Calculated properties

hexagonal La3Pt2AuIn3 [No. 189] was studied in v2-sregTM, where its D(E) averaged from about 0.2 eV below to about 0.2 eV above EF equals 0.649 states/eV per atom.
Within rev-vdW-DF2, hexagonal Pd2Sn3 [No. 194] is found to have a D(E) averaged from about 0.2 eV below to about 0.2 eV above EF of 0.380 states/eV per atom.
Within WC, tetragonal NiCu3Al [No. 107] is found to have a D(E) averaged from about 0.2 eV below to about 0.2 eV above EF of 0.441 states/eV per atom.
orthorhombic ZrTi2S [No. 63] was studied in GGA-PBEsol, where its D(E) averaged from about 0.2 eV below to about 0.2 eV above EF equals 0.686 states/eV per atom, its modulus of rigidity (Hill average) equals 85.37 GPa, its Young's modulus (Voigt–Reuss–Hill average) equals 215.5 GPa, its Poisson's ratio (Hill) equals 0.262, its aggregate compressional wave velocity VP equals 6.792 km s⁻¹ and its polycrystalline transverse sound velocity equals 3.858 km s⁻¹.
Within DFT-LDA, hexagonal V3N [No. 187] (using the Mn3N cell parameters) is found to have a D(E) averaged from about 0.2 eV below to about 0.2 eV above EF of 1.133 states/eV per atom and an average Fermi velocity of 2.171 10⁵ m/s.
orthorhombic CaLaGaGe [No. 38] (using the CaLaGaSi cell parameters) was studied in r2SCAN+SOC, where its D(E) averaged from about 0.2 eV below to about 0.2 eV above EF equals 0.397 states/eV per atom and its average Fermi velocity equals 3.458 10⁵ m/s.
hexagonal ZnTe [No. 194] was studied in r²SCAN, where its D(E) averaged from about 0.2 eV below to about 0.2 eV above EF equals 0.267 states/eV per atom and its average Fermi velocity equals 4.965 10⁵ m/s.
monoclinic Pt4NiCu5 [No. 12] was studied in BEEF-vdW, where its D(E) averaged from about 0.2 eV below to about 0.2 eV above EF equals 0.829 states/eV per atom, its near-EF spin polarization equals -28.68 % and its maximum atom-resolved spin moment equals 0.588 Bohr magnetons.
Within r²SCAN, TiZr2C2 [Immm] (+3% biaxial strain in the (001) plane) is found to have a D(E) averaged from about 0.2 eV below to about 0.2 eV above EF of 0.518 states/eV per atom, a strain energy Es of 32.19 meV/atom and an average of the two in-plane principal stresses (tension taken as positive) of 11.28 GPa.
Within GGA-PBEsol, Mg3NbAu4 [P4/mmm] (+2% biaxial strain in the (001) plane) (remark: doubtful: the k-mesh, or the interpolation on it, may be too coarse) is found to have a D(E) averaged from about 0.2 eV below to about 0.2 eV above EF of 0.414 states/eV per atom.
Within HSE, Hg2Cd2S2TeSe [P4/mmm] is found to have a D(E) averaged from about 0.2 eV below to about 0.2 eV above EF of 0.186 states/eV per atom.
hexagonal ScPdSn [No. 189] (+2% [0001] uniaxial strain) was studied in AM05, where its D(E) averaged from about 0.2 eV below to about 0.2 eV above EF equals 0.382 states/eV per atom.